Calculated properties

wet-etch step in which HF in water breaks the In-P bond of the InP cluster model In(OH)2(H2O)-PH2, 4 further explicit waters, etchant at 1 mol/L, a path on which the metal first binds the new group by r²SCAN-D4/SMD//B3LYP-D4 (remark: this method missed its lab check; includes the metal's uptake of water; the metal may hold too few waters) => Gibbs free energy of the reactant complex relative to the separated reactants at 25 °C -35.7 kJ mol⁻¹, free energy ΔG at 25 °C of the first activated complex, for transfer of H, taking the separated reactants as zero 25.8 kJ mol⁻¹, relative Gibbs free energy of INT1 vs. separated reactants (bond intact, no new non-water group on the metal, 25 °C) -6.8 kJ mol⁻¹, ΔG of TS2 vs. separated reactants (In–F formation, 25 °C) 24.6 kJ mol⁻¹, Gibbs free energy of the second intermediate (bond intact, new non-water ligand on the metal) relative to the separated reactants at 25 °C -16.8 kJ mol⁻¹, ΔG(separated reactants → In-P cleavage TS3) at 25 °C -4.1 kJ mol⁻¹
Si–Si bond rupture in aqueous medium with F⁻ as the etching species (silicon represented by the cluster Si(SiH3)(OH)2–SiH3), 4 further explicit waters, etchant at 1 mol/L, associative path by ωB97M-V/SMD//B3LYP-D4 (remark: this method missed its lab check) => Gibbs free energy of the reactant complex relative to the separated reactants at 25 °C 9.5 kJ mol⁻¹, first transition-state free energy referenced to the reactants at infinite separation (silicon–fluorine bond formation, 25 °C) 38.5 kJ mol⁻¹, free energy of intermediate 1 (adduct) at 25 °C with respect to the separated reactants 21.0 kJ mol⁻¹, Gibbs free energy ΔG at 25 °C of the second transition state, in which the Si–Si bond breaks, referenced to infinitely separated reactants 35.0 kJ mol⁻¹, relative free energy of the bond-cleaved second intermediate bearing a new group on its center (25 °C, sum of isolated reactants set to zero) 18.5 kJ mol⁻¹, free energy of the product complex with respect to the isolated reactants at 25 °C -89.2 kJ mol⁻¹
cleavage of the Sc–O bond by aqueous F⁻ in the ScCl2(H2O)-OSc(OH)2(H2O) cluster model of Sc2O3, 3 further explicit waters, etchant at 1 mol/L, a path on which the metal first binds the new group by ωB97M-V/C-PCM//B3LYP-D4 (remark: this method missed its lab check; includes the metal's uptake of water; the metal may hold too few waters; forms with a further bridge, which can be much lower, were left out) => Gibbs free energy of the reactant complex relative to the separated reactants at 25 °C -137.3 kJ mol⁻¹, first transition-state free energy referenced to the reactants at infinite separation (scandium–fluorine bond formation, 25 °C) -96.9 kJ mol⁻¹, relative free energy of the pre-cleavage intermediate carrying a new non-aqua ligand on the metal (25 °C, sum of isolated reactants set to zero) -179.8 kJ mol⁻¹, Gibbs energy of the Sc–O cleavage/H-transfer transition state TS2 at 25 °C relative to the reactants at infinite separation -121.2 kJ mol⁻¹, free energy of the product complex with respect to the isolated reactants at 25 °C -148.7 kJ mol⁻¹
the aqueous cleavage of the Si-As bond of SiH2(OH)-AsH2 (a cluster model of arsenic-doped silicon) by water (helped by NH3), 3 further explicit waters, etchant at 1 mol/L, associative path by ωB97M-V/SMD//B3LYP-D4 (remark: this method missed its lab check) => Gibbs free energy of the reactant complex relative to the separated reactants at 25 °C 20.0 kJ mol⁻¹, ΔG‡(TS1) vs. separated reactants (Si–O formation + H transfer, 25 °C) 52.9 kJ mol⁻¹, free energy of intermediate 1 (adduct) at 25 °C with respect to the separated reactants 36.2 kJ mol⁻¹, free energy of the second transition state (Si–As bond breaking) relative to the isolated reactants at 25 °C 37.5 kJ mol⁻¹, relative free energy of the bond-cleaved second intermediate bearing a new group on its center (25 °C, sum of isolated reactants set to zero) 5.9 kJ mol⁻¹, relative Gibbs energy of the third transition state (hydrogen transfer, 25 °C, separated reactants = 0) 22.1 kJ mol⁻¹
H3O⁺-assisted cleavage of the Si–N bond of SiF3-NHSi(NH2)3 (a Si3N4 model cluster) by HF in water, 3 further explicit waters, etchant at 1 mol/L, its parts already together, associative path by ωB97M-V/SMD//B3LYP-D4 (remark: this method missed its lab check) => Gibbs free energy of the reactant complex relative to the separated reactants at 25 °C -30.7 kJ mol⁻¹, relative Gibbs free energy of TS1 (Si-F bond forming and 2 H transfers, 25 °C, separated reactants set to zero) -16.6 kJ mol⁻¹, free energy of intermediate 1 (adduct) at 25 °C with respect to the separated reactants -82.9 kJ mol⁻¹, G(TS2) − G(separated reactants) for H transfer at 25 °C -40.3 kJ mol⁻¹, Gibbs free energy of the second intermediate (adduct) relative to the separated reactants at 25 °C -64.1 kJ mol⁻¹, Gibbs energy ΔG of transition state 3 (silicon–oxygen bond formation) at 25 °C with respect to the reactants at infinite separation -50.4 kJ mol⁻¹
wet chemical oxidation of the Si-Si bond in silicon (cluster model Si(SiH3)(OH)2-SiH3) by aqueous ClO⁻, 3 further explicit waters, etchant at 1 mol/L, one-step oxidation by r²SCAN-D4/SMD//B3LYP-D4 (remark: this method missed its lab check) => Gibbs free energy of the reactant complex relative to the separated reactants at 25 °C 0.8 kJ mol⁻¹, Gibbs energy of the transition state relative to the separated reactants (2 Si-O bonds form, Si-Si breaks and O-Cl breaks, 25 °C) 39.7 kJ/mol, free energy of the product complex with respect to the isolated reactants at 25 °C -510.5 kJ mol⁻¹
H2O2 oxidation of the Si–H bond of the Si model cluster SiH(SiH3)2–H in water, 4 further explicit waters, etchant at 1 mol/L, multistep oxidation by LC-ωPBE-D3(BJ)/SMD//B3LYP-D4 (remark: this method missed its lab check) => Gibbs free energy of the reactant complex relative to the separated reactants at 25 °C 25.3 kJ mol⁻¹, Gibbs free energy change for forming the intermediate adduct from the separated reactants at 25 °C 112.8 kJ mol⁻¹, Gibbs free energy change from the free reactants to the second transition state (H–O bond forms as the Si–H and O–O bonds break) at 25 °C 164.9 kJ mol⁻¹, free energy of the product complex with respect to the isolated reactants at 25 °C -386.7 kJ mol⁻¹
aqueous cleavage of the Si-O bond of Si(C(CH3)3)(OH)2-OSiH3 (a cluster model of a low-k film or a silane's monolayer) by water (helped by H3PO4), 3 further explicit waters, etchant at 1 mol/L, associative path by ωB97M-V/C-PCM//B3LYP-D4 (remark: this method missed its lab check) => Gibbs free energy of the reactant complex relative to the separated reactants at 25 °C 8.7 kJ mol⁻¹, Gibbs free energy change for forming the intermediate adduct from the separated reactants at 25 °C 128.8 kJ mol⁻¹, free energy of the product complex with respect to the isolated reactants at 25 °C 37.4 kJ mol⁻¹
the aqueous cleavage of the Si-H bond of SiH-H on an edge of a ten-atom cage cut from silicon and capped with H, as on a (100) face (a cluster model of silicon) by HF2⁻ with NH4⁺, 3 further explicit waters, etchant at 1 mol/L, its parts already together, associative path by ωB97M-V/SMD//B3LYP-D4 (remark: this method missed its lab check) => Gibbs free energy of the reactant complex relative to the separated reactants at 25 °C 34.9 kJ mol⁻¹, relative Gibbs free energy of TS1 (Si-F bond forming and 2 H transfers, 25 °C, separated reactants set to zero) 76.7 kJ mol⁻¹, Gibbs free energy change for forming the intermediate adduct from the separated reactants at 25 °C 61.4 kJ mol⁻¹, ΔG‡ of TS2 (Si–H scission with H transfer, 25 °C) measured from the separated reactants 84.2 kJ mol⁻¹, free energy of the product complex with respect to the isolated reactants at 25 °C -17.0 kJ mol⁻¹
Ge(OH)3-OH + OH⁻ in water (Ge-O bond cleavage), 3 further explicit waters, etchant at 1 mol/L, associative path by ωB97M-V/SMD//B3LYP-D4 (remark: this method missed its lab check) => Gibbs free energy of the reactant complex relative to the separated reactants at 25 °C -5.3 kJ mol⁻¹, ΔG‡(TS1) vs. separated reactants (Ge–O formation + H transfer, 25 °C) 25.4 kJ mol⁻¹, Gibbs free energy change for forming the intermediate adduct from the separated reactants at 25 °C -15.8 kJ mol⁻¹, ΔG‡ of TS2 (Ge–O scission with 2 H transfers, 25 °C) measured from the separated reactants 27.6 kJ mol⁻¹, free energy of the product complex with respect to the isolated reactants at 25 °C -4.6 kJ mol⁻¹
aqueous cleavage of the Si-O bond of Si(OH)3-OB(OH)3⁻ (a cluster model of borosilicate glass) by HF with HCl, 3 further explicit waters, etchant at 1 mol/L, its parts already together, associative path by PBE0-D3(BJ)/SMD//B3LYP-D4 (remark: this method missed its lab check) => Gibbs free energy of the reactant complex relative to the separated reactants at 25 °C -33.8 kJ mol⁻¹, first transition-state free energy referenced to the reactants at infinite separation (silicon–fluorine bond formation, 25 °C) 17.0 kJ mol⁻¹, free energy of intermediate 1 (adduct) at 25 °C with respect to the separated reactants -3.6 kJ mol⁻¹, Gibbs free energy of the second intermediate (adduct) relative to the separated reactants at 25 °C -13.5 kJ mol⁻¹, relative Gibbs energy of the third transition state (hydrogen transfer, 25 °C, separated reactants = 0) 8.7 kJ mol⁻¹, Gibbs energy ΔG at 25 °C of the third intermediate (an adduct) referenced to infinitely separated reactants -4.2 kJ mol⁻¹
the aqueous cleavage of the Si-O bond of Si(CH3)2-O in the ring Si(CH3)2O(SiH2O)3 (a cluster model of a low-k organosilicate) by F⁻, 3 further explicit waters, etchant at 1 mol/L, associative path by ωB97M-V/C-PCM//B3LYP-D4 (remark: this method missed its lab check) => Gibbs free energy of the reactant complex relative to the separated reactants at 25 °C 46.8 kJ mol⁻¹, first transition-state free energy referenced to the reactants at infinite separation (silicon–fluorine bond formation, 25 °C) 62.3 kJ mol⁻¹, Gibbs free energy change for forming the intermediate adduct from the separated reactants at 25 °C 58.0 kJ mol⁻¹, free energy of the second transition state (Si–O bond breaking) relative to the isolated reactants at 25 °C 77.2 kJ mol⁻¹, free energy of the product complex with respect to the isolated reactants at 25 °C 58.8 kJ mol⁻¹